Formula & Space group & System & Functional & Remark & Result \\
\hline
MgO & Fm-3m & N on O's site, net spin 2 μB at charge +1 and 1 μB at charge 0 & HSE06 & such values missed their lab check & structural relaxation energy of the q = +1 state from the atomic positions of the q = 0 state 1.07 eV; Huang–Rhys factor S for relaxation in charge state +1 from the geometry of charge state 0 16; ħΩ (charge +1, +1/0 configuration coordinate) 56 meV; structural relaxation energy of the q = 0 state from the atomic positions of the q = +1 state 1.22 eV; Huang–Rhys factor S for relaxation in charge state 0 from the geometry of charge state +1 18; ħΩ (charge 0, +1/0 configuration coordinate) 61 meV \\
wurtzite GaN & P63mc & Cd on Ga's site next to Mg on Ga's site, net spin 1 μB at charge -1 and 0 μB at charge -2 & HSE06 & the pair isn't bound at some charges; such values missed their lab check & structural relaxation energy of the q = -1 state from the atomic positions of the q = -2 state 0.43 eV; Huang–Rhys factor S for relaxation in charge state -1 from the geometry of charge state -2 11; ħΩ (charge -1, -1/-2 configuration coordinate) 31 meV; structural relaxation energy of the q = -2 state from the atomic positions of the q = -1 state 0.52 eV; Huang–Rhys factor S for relaxation in charge state -2 from the geometry of charge state -1 12; ħΩ (charge -2, -1/-2 configuration coordinate) 36 meV \\
low quartz (silica) & - & Hf–F defect pair (Hf_Si–F_i), M_tot = 1 μ_B at q = 0, M_tot = 0 μ_B at q = -1, metastable state at q = -1 & HSE06 & such values missed their lab check & structural relaxation energy of the q = 0 state from the atomic positions of the q = -1 state 1.42 eV; Huang–Rhys factor S for relaxation in charge state 0 from the geometry of charge state -1 39; ħΩ (charge 0, 0/-1 configuration coordinate) 30 meV; structural relaxation energy of the q = -1 state from the atomic positions of the q = 0 state 2.02 eV; Huang–Rhys factor S for relaxation in charge state -1 from the geometry of charge state 0 59; ħΩ (charge -1, 0/-1 configuration coordinate) 30 meV \\
α-quartz germanium dioxide & P3_121 & F substitutional on O, M_tot = 1 μ_B at q = 0, M_tot = 0 μ_B at q = -1, metastable state at q = 0 & HISS & one charge is never the lowest (negative U); it has rearranged away from the named sites; such values missed their lab check & structural relaxation energy of the q = 0 state from the atomic positions of the q = -1 state 2.63 eV; structural relaxation energy of the q = -1 state from the atomic positions of the q = 0 state 2.57 eV \\
rutile (titanium dioxide) & - & Au substitutional on Ti, total spin moment of 0 μB in the +1 charge state and 1 μB in the 0 charge state & HSE06 & one charge is never the lowest (negative U); depends on the cell's size; a lower state was found; such values missed their lab check & structural relaxation energy of the q = +1 state from the atomic positions of the q = 0 state 1.07 eV; Huang–Rhys factor S for relaxation in charge state +1 from the geometry of charge state 0 21; ħΩ (charge +1, +1/0 configuration coordinate) 44 meV; structural relaxation energy of the q = 0 state from the atomic positions of the q = +1 state 1.07 eV; Huang–Rhys factor S for relaxation in charge state 0 from the geometry of charge state +1 22; ħΩ (charge 0, +1/0 configuration coordinate) 43 meV \\
hafnium oxide & Pca2_1 & Mg substitutional on Hf, M_tot = 1 μ_B at q = +1, M_tot = 0 μ_B at q = 0, metastable state at q = 0 & DD-r²SCAN & the same atoms are lower as another defect; such values missed their lab check & structural relaxation energy of the q = +1 state from the atomic positions of the q = 0 state 1.29 eV; Huang–Rhys factor S for relaxation in charge state +1 from the geometry of charge state 0 37; ħΩ (charge +1, +1/0 configuration coordinate) 30 meV; structural relaxation energy of the q = 0 state from the atomic positions of the q = +1 state 1.51 eV; Huang–Rhys factor S for relaxation in charge state 0 from the geometry of charge state +1 39; ħΩ (charge 0, +1/0 configuration coordinate) 34 meV \\
zinc-blende GaAs & F-43m & S on As's site next to a vacancy of As, net spin 0 μB at charge 0 and 1 μB at charge -1 & r2SCAN & the same atoms are lower as another defect; it has rearranged away from the named sites; from an extrapolated curve; such values missed their lab check & structural relaxation energy of the q = 0 state from the atomic positions of the q = -1 state 0.28 eV \\
beta-gallium oxide & - & Sb substitutional on Ga, at the Ga site with 6 O neighbors (average distance 2.00 Å), spin moment 1 μB in the +1 charge state and 0 μB in the 0 charge state & HSE06 & one charge is never the lowest (negative U); such values missed their lab check & structural relaxation energy of the q = +1 state from the atomic positions of the q = 0 state 1.22 eV; Huang–Rhys factor S for relaxation in charge state +1 from the geometry of charge state 0 28; ħΩ (charge +1, +1/0 configuration coordinate) 38 meV; structural relaxation energy of the q = 0 state from the atomic positions of the q = +1 state 1.03 eV; Huang–Rhys factor S for relaxation in charge state 0 from the geometry of charge state +1 22; ħΩ (charge 0, +1/0 configuration coordinate) 39 meV \\
monoclinic ZrO2 & P21/c & La on Zr's site, net spin 3 μB at charge +2 and 2 μB at charge +1 & HISS & the same atoms are lower as another defect; from an extrapolated curve; such values missed their lab check & structural relaxation energy of the q = +2 state from the atomic positions of the q = +1 state 1.37 eV; Huang–Rhys factor S for relaxation in charge state +2 from the geometry of charge state +1 36 \\
α-Al2O3 & R-3c & Ga on Al's site next to a vacancy of O, net spin 1 μB at charge +1 and 0 μB at charge 0 & HSE06 & one charge is never the lowest (negative U); such values missed their lab check & structural relaxation energy of the q = +1 state from the atomic positions of the q = 0 state 1.78 eV; Huang–Rhys factor S for relaxation in charge state +1 from the geometry of charge state 0 51; ħΩ (charge +1, +1/0 configuration coordinate) 29 meV; structural relaxation energy of the q = 0 state from the atomic positions of the q = +1 state 1.84 eV; Huang–Rhys factor S for relaxation in charge state 0 from the geometry of charge state +1 54; ħΩ (charge 0, +1/0 configuration coordinate) 29 meV \\
cubic boron arsenide & F-43m & Ni substitutional on B, total spin moment of 2 μB in the -1 charge state and 1 μB in the -2 charge state & DD-r²SCAN & such values missed their lab check & structural relaxation energy of the q = -1 state from the atomic positions of the q = -2 state 0.16 eV; Huang–Rhys factor S for relaxation in charge state -1 from the geometry of charge state -2 7.7; ħΩ (charge -1, -1/-2 configuration coordinate) 21 meV; structural relaxation energy of the q = -2 state from the atomic positions of the q = -1 state 0.14 eV; Huang–Rhys factor S for relaxation in charge state -2 from the geometry of charge state -1 7.0; ħΩ (charge -2, -1/-2 configuration coordinate) 20 meV \\
rutile tin dioxide & - & Ga substitutional on Sn, M_tot = 2 μ_B at q = +1, M_tot = 1 μ_B at q = 0, metastable state at q = 0 & HSE06 & from an extrapolated curve; such values missed their lab check & structural relaxation energy of the q = +1 state from the atomic positions of the q = 0 state 1.17 eV; Huang–Rhys factor S for relaxation in charge state +1 from the geometry of charge state 0 38 \\
zircon-type hafnium silicate & - & Ni substitutional on Hf, total spin moment of 3 μB in the -1 charge state and 2 μB in the -2 charge state & r2SCAN & such values missed their lab check & structural relaxation energy of the q = -1 state from the atomic positions of the q = -2 state 0.80 eV; Huang–Rhys factor S for relaxation in charge state -1 from the geometry of charge state -2 20; ħΩ (charge -1, -1/-2 configuration coordinate) 30 meV; structural relaxation energy of the q = -2 state from the atomic positions of the q = -1 state 0.97 eV; Huang–Rhys factor S for relaxation in charge state -2 from the geometry of charge state -1 25; ħΩ (charge -2, -1/-2 configuration coordinate) 31 meV \\
diamond cubic silicon & Fd-3m & Te–O defect pair (Te_Si–O_i), total spin moment of 1 μB in the +1 charge state and 0 μB in the 0 charge state & HISS & depends on the cell's size; such values missed their lab check & structural relaxation energy of the q = +1 state from the atomic positions of the q = 0 state 0.01 eV; Huang–Rhys factor S for relaxation in charge state +1 from the geometry of charge state 0 0.50; ħΩ (charge +1, +1/0 configuration coordinate) 25 meV; structural relaxation energy of the q = 0 state from the atomic positions of the q = +1 state 0.01 eV; Huang–Rhys factor S for relaxation in charge state 0 from the geometry of charge state +1 0.48; ħΩ (charge 0, +1/0 configuration coordinate) 24 meV \\
β-silicon nitride & P6_3/m & C substitutional on Si, total spin moment of 1 μB in the -3 charge state and 0 μB in the -4 charge state & HSE06 & one charge is never the lowest (negative U); it has rearranged away from the named sites; the same atoms are lower as another defect; an unsure charge correction; such values missed their lab check & structural relaxation energy of the q = -3 state from the atomic positions of the q = -4 state 2.22 eV; Huang–Rhys factor S for relaxation in charge state -3 from the geometry of charge state -4 50; ħΩ (charge -3, -3/-4 configuration coordinate) 42 meV; structural relaxation energy of the q = -4 state from the atomic positions of the q = -3 state 1.71 eV; Huang–Rhys factor S for relaxation in charge state -4 from the geometry of charge state -3 30; ħΩ (charge -4, -3/-4 configuration coordinate) 53 meV \\
ZrSiO4 & I41/amd & interstitial H, net spin 0 μB at charge +1 and 1 μB at charge 0 & DD-r²SCAN & one charge is never the lowest (negative U); such values missed their lab check & structural relaxation energy of the q = +1 state from the atomic positions of the q = 0 state 0.97 eV; Huang–Rhys factor S for relaxation in charge state +1 from the geometry of charge state 0 16; ħΩ (charge +1, +1/0 configuration coordinate) 54 meV; structural relaxation energy of the q = 0 state from the atomic positions of the q = +1 state 0.92 eV; Huang–Rhys factor S for relaxation in charge state 0 from the geometry of charge state +1 15; ħΩ (charge 0, +1/0 configuration coordinate) 52 meV \\